First-principles data

crystal & space group & case & experiment & method & remark & ΔH$_f$ [eV/atom] \\
\hline
Hf3In & P63/mmc & - & - & SevenNet-0 (machine-learned potential) & - & -0.13 \\
Mg$_2$Zn$_8$Se$_8$TeS & C2, #5 & - & - & r²SCAN & - & -0.94 \\
Nb8Ni & I4/mmm & - & - & HSE06 & - & -0.02 \\
InSb$_5$Te$_9$ & P3m1, #156 & - & - & r2SCAN+rVV10 & - & -0.17 \\
La$_4$AlGa$_3$O$_{12}$ & P$\bar{1}$, #2 & - & - & HSE06 & - & -2.96 \\
ZrNb2Co4Ge4 & Immm & - & - & PBEsol & - & -0.55 \\
Hf$_2$SeTe$_3$ & P$\bar{3}$m1, #164 & - & - & r²SCAN & doubtful: it includes the strain energy of another functional's geometry & -1.12 \\
alpha-PbCl2-type MnF$_2$ & - & - & MnF2 (P42/mnm): formation enthalpy = -795.5 kJ/mol (298 K) & r2SCAN+rVV10 & not the ground state & -2.88 \\
Al$_2$Nb$_2$C$_3$ & C2/m, #12 & - & - & HSE06 & - & -0.06 \\
ScHfIrCo & F$\bar{4}$3m, #216 & - & - & PET-OMat-S (machine-learned potential) & - & -0.74 \\
ZrAgAl & I4mm, #107 & - & - & HSE06 & doubtful: it includes the strain energy of another functional's geometry & -0.29 \\
Zr$_4$Ag$_3$AuZn$_8$ & Imm2, #44 & - & - & PBEsol & - & -0.26 \\
Cd$_3$STe$_2$ & Imm2, #44 & - & - & SCAN & doubtful: it includes the strain energy of another functional's geometry & -0.56 \\
MgHf$_{12}$In$_3$ & P4/mmm, #123 & - & - & HSE06 & - & -0.07 \\
Hg$_4$ZnSe$_4$Te & Imm2, #44 & - & - & SCAN+rVV10 & doubtful: it includes the strain energy of another functional's geometry & -0.24 \\
RuNi & P3m1, #156 & - & - & r²SCAN & - & 0.15 \\
HfTaTeSSe$_2$ & C2/m, #12 & - & - & r2SCAN+rVV10 & doubtful: it includes the strain energy of another functional's geometry & -1.13 \\
TaAlSi & P3$_2$12, #153 & - & - & rev-vdW-DF2 & doubtful: it includes the strain energy of another functional's geometry & -0.33 \\
MgCdZn$_2$Se$_2$S$_2$ & Cm, #8 & - & - & MACE-MPA-0 (machine-learned potential) & - & -0.85 \\
Ta3Mo & C2/m & - & - & r²SCAN & - & -0.10 \\
Pd2Cd5In & P3m1 & - & - & AM05 & doubtful: it includes the strain energy of another functional's geometry & -0.25 \\
KNa$_2$P & Fm$\bar{3}$m, #225 & - & - & PET-OMat-S (machine-learned potential) & - & -0.27 \\
WMo$_2$Se$_3$Te$_3$ & Cm, #8 & two-dimensional structure, 1 ML & - & vdW-DF-cx & doubtful: it includes the strain energy of another functional's geometry & -0.25 \\
TaWMo & Fmm2, #42 & - & - & r²SCAN & - & -0.08 \\
Cd$_4$SiGeSe$_8$ & Amm2, #38 & - & - & GAM & doubtful: it includes the strain energy of another functional's geometry & -0.41 \\
Zr$_3$Pt$_2$AuAl$_3$ & P$\bar{6}$2m, #189 & - & - & HSE06 & doubtful: it includes the strain energy of another functional's geometry & -1.01 \\
CoNi2Cu & I4/mmm & - & - & r²SCAN & - & 0.06 \\
Bi5SbS2Te7 & Cm & sheet, 1 layer & - & LDA & doubtful: it includes the strain energy of another functional's geometry & -0.17 \\
ZrGeSeTe$_3$ & Cmc2$_1$, #36 & - & - & r2SCAN-L & doubtful: it includes the strain energy of another functional's geometry & -0.67 \\
MnFeNi$_6$ & P4/mmm, #123 & - & - & WC & doubtful: it includes the strain energy of another functional's geometry & -0.10 \\
Zn$_4$In$_4$Ga$_3$Ge & P1, #1 & - & - & r²SCAN & - & 0.08 \\
Mn$_{23}$C$_6$ & Fm$\bar{3}$m, #225 & - & - & r²SCAN & doubtful & 0.05 \\